DFT results

[OFR2] Ni2AuIn (space group P4/mmm): average volume per atom = 14.2 Å3/atom
[SOGGA11] IrAgCu3 (space group Cm), +1.2% biaxial strain in the (001) plane: calculated band gap E_g = 0.00 eV
[DFT-PBEsol] Mo₂Ru₃Al (space group Cmmm): near-Fermi-level density of states (DOS, window half-width ≈ 0.2 eV) = 0.829 states/eV per atom, free-carrier plasma energy averaged over all directions = 5.232 eV, orientation-averaged ρλ product = 8.027 10⁻¹⁶ Ω m²
[hybrid DFT (HSE06)] LaAgSi (space group I41md): near-Fermi-level density of states (DOS, window half-width ≈ 0.2 eV) = 0.477 states/eV per atom
[DFT-PBEsol] ScGaAlN3 (space group P63mc): calculated minimum direct energy gap = 2.946 eV
[DFT-PBEsol] Rb₂LiAlH₆ (space group P3̄m1): direction-averaged optical dielectric constant = 3.290, directionally averaged long-wavelength refractive index = 1.814, n_e − n_o = 0.042
[HISS] FePt2Ni (space group C2/m) (remark: doubtful: it relaxed to a cell whose proportions differ from the given one's by over 8%): magnetic moment per atom = 1.36 Bohr magnetons per atom
[DFT-PBEsol] Hf₂WPt (space group Fm3̄m): elastic stiffness coefficient c44 = 89.29 GPa, free-carrier plasma energy averaged over all directions = 2.996 eV, orientation-averaged ρλ product = 28.73 10⁻¹⁶ Ω m², Poisson's ratio from the Hill-averaged bulk and shear moduli = 0.310, aggregate compressional wave velocity V_P = 4.253 km s⁻¹, polycrystalline shear wave velocity = 2.230 km s⁻¹
[DFT-PBEsol] RbNaS (space group P4/nmm), -1% [001] uniaxial strain: softest optical mode frequency at q = 0 (negative if unstable) = 65.25 cm⁻¹, lattice thermal conductivity at 300 K, averaged over x, y and z = 1.538 W/m·K, 300 K lattice thermal conductivity (LTC) transverse to the c axis = 1.647 W/m·K, lattice thermal conductivity in the c direction at 300 K = 1.321 W/m·K, isotropic average of the lattice thermal conductivity tensor at 300 K in the absence of isotopic disorder = 1.542 W/m·K
[DFT (r2SCAN)] Y₈Si₅C (space group I4̄), +2.4% biaxial strain parallel to (001), zero out-of-plane strain: average nearest-neighbor distance = 2.764 Å, shortest bond length from Y to its first coordination sphere = 2.585 Å, distance from Y to its farthest first-shell neighbor = 3.670 Å
[DFT-PBEsol] CaMg₂Bi₂ (space group P3̄m1), under 1 GPa: calculated band gap E_g = 0.60 eV
[DFT (r2SCAN)] Sn₂GeSi₇ (space group R3m) (remark: doubtful: the gap is so narrow that the bands may be inverted): m_e* = 0.30 m_e
[vdW-DF2] PbSnSSe (space group R3m) (remark: doubtful: the cells may differ in a second way, such as a distortion that only some of them made, so their differences needn't come from the stated change; without LO-TO splitting): ω_max(Γ) = 211 cm⁻¹
[DFT (r2SCAN)] Ga4AlN2As3 (space group R3m), +0.5% biaxial strain in the (0001) plane: lattice parameter along the a axis = 3.712 Å, lattice parameter c = 45.38 Å, volumetric mass density = 5.140 g/cm3, average nearest-neighbor distance = 2.149 Å, shortest bond length from Al to its first coordination sphere = 1.871 Å, distance from Al to its farthest first-shell neighbor = 1.871 Å
[MACE-MPA-0 (machine-learned potential)] Zr₂Ga (space group P6₃/mmc): softest optical mode frequency at q = 0 (negative if unstable) = 69.70 cm⁻¹
[MEAM (force field)] Si₃C₂ (space group Cm), under biaxial strain of +0.8% in the (001) plane (remark: doubtful: it relaxed to a cell whose proportions differ from the given one's by over 8%): average volume per atom = 11.9 Å3/atom
[TASK] K₂GaInO₄ (space group P2/m) (remark: doubtful): harmonic average of the effective mass of holes over crystal directions = 1.487 m_e
[DFT (r2SCAN)] Sc₆TaVO₂ (space group Fm3̄m): magnetic moment per atom = 0.31 Bohr magnetons per atom
[hybrid DFT (HSE06)] RbIBr2 (space group P63/mmc): formation energy = -1.09 eV atom⁻¹
[OFR2] Y5SbP4 (space group Immm), +6.75% shear strain between [010] and [001]: near-Fermi-level density of states (DOS, window half-width ≈ 0.2 eV) = 0.119 states/eV per atom
[DFT-PBEsol] CsErS₂ (space group R3̄m), under biaxial strain of -2.4% in the (0001) plane: average volume per atom = 26.8 Å3/atom
[DFT-PBEsol] YAlF₆ (space group Fm3̄m): softest optical mode frequency at q = 0 (negative if unstable) = 23.25 cm⁻¹, direction-averaged optical dielectric constant = 1.968, directionally averaged long-wavelength refractive index = 1.403, n_e − n_o = 0.000
[PET-OMAD-S (machine-learned potential)] Y₂ZnGeN₄ (space group I4̄): formation energy = -0.87 eV atom⁻¹
[DFT (r2SCAN)] Ba₂CdH₆ (space group Fm3̄m), at the lattice parameters of Ba₂MgH₆: calculated band gap E_g = 2.14 eV